Computed values

orthorhombic ordered Si₀.₅Ge₀.₅(110) surface (space group Imm2), H-terminated 3.4 Å slab; DFT-LDA; electron affinity χ 2.93 eV
CuPt-ordered Al₀.₅Ga₀.₅As(112̄0) surface, film thickness 8.1 Å; HSE06@PBE; electron affinity χ 3.79 eV
trigonal ordered Mg₀.₂₅Cd₀.₂₅Zn₀.₅S(112̄0) surface (space group P3m1), film thickness 5.9 Å; PBE+D3(BJ); electron affinity χ 3.54 eV
Mo4Se5S3, sheet; r2SCAN meta-GGA (remark: doubtful); electron affinity χ 3.85 eV
CdI2-type SnSe₂, ultrathin sheet, 1-layer slab; HSEsol; electron affinity χ 5.16 eV; vs experimental value: SnSe2 (P-3m1): electron affinity = 5.18 eV (n-type)
phenacite-type Ge₃N₄(0001) surface, film thickness 7.7 Å; DFT (PBE); electron affinity χ 5.17 eV
monoclinic Sb₂AsS₂(110) surface (space group C2/m), film thickness 11.0 Å; revPBE+D3(BJ); electron affinity χ 4.76 eV
trigonal lithium gallium sulfide (LiGaS₂) (space group P3̄m1), (101̄0) face, film thickness 9.2 Å; PBE+D3(BJ); electron affinity χ 4.59 eV
beta-Si₃N₄(0001) surface (space group P6₃/m), film thickness 4.4 Å; PBE0@PBE; electron affinity χ 3.70 eV; vs experimental value: Si3N4 (amorphous): electron affinity = 2.1 eV
tetragonal ordered Mg₀.₅Zn₀.₅O(001) surface (space group I4₁/amd), film thickness 10.6 Å; DFT-LDA; electron affinity χ 3.22 eV
high-pressure rhombohedral KO₃Cl(112̄0) surface, film thickness 17.1 Å; HSE06@PBE; electron affinity χ 0.76 eV
aluminum chloride (AlCl₃), ultrathin sheet; DFT-LDA; electron affinity χ 2.78 eV
monoclinic hafnium platinum sulfide (HfPtS₄) (space group P2/m), ultrathin sheet, 2-layer-thick film; HSE06 hybrid DFT (remark: doubtful: the cells may differ in a second way, such as a distortion that only some of them made, so their differences needn't come from the stated change); electron affinity χ 4.91 eV
monoclinic ordered Sn₀.₅Ge₀.₅Se₂ (space group P2/m), ultrathin sheet, 4-layer-thick film; r²SCAN+D3(BJ); electron affinity χ 5.74 eV
monoclinic zirconium tin sulfide (ZrSn₂S₆) (space group C2/m), ultrathin sheet, 1-layer slab; DFT-LDA; electron affinity χ 5.94 eV
monoclinic ordered Cd₀.₅Zn₀.₅O(010) surface (space group Cm), film thickness 6.8 Å; r2SCAN meta-GGA; electron affinity χ 4.77 eV
Cd2SSe (space group P3m1), (11-20) surface, 4.3 Å film; HSE06@PBE; electron affinity χ 3.61 eV
cotunnite-type SrH₂(001) surface (space group Pnma), film thickness 14.4 Å; DFT (PBEsol); electron affinity χ 1.32 eV
As2Se3 (space group P21/c), sheet, 3 layers; HSE06 hybrid DFT; electron affinity χ 3.82 eV
InGaN2 (space group Pmc21), (010) surface, 17.5 Å film; DFT (PBEsol); electron affinity χ 4.68 eV
monoclinic Sn₂AsPCl₂ (space group Pm), ultrathin sheet, 2-layer-thick film; DFT-LDA (remark: doubtful); electron affinity χ 4.51 eV
sodium selenide (Na₂Se), (110) slab, ~10 Å thick, outermost Na replaced by Ag; r2SCAN meta-GGA; electron affinity χ 4.83 eV
Mo₃Se₂S₄, ultrathin sheet; HSE06 hybrid DFT; electron affinity χ 4.00 eV
rhombohedral ordered InSe₀.₅S₀.₅ (space group R3m), ultrathin sheet, 1-layer slab; RPBE+D3 (remark: doubtful); electron affinity χ 4.42 eV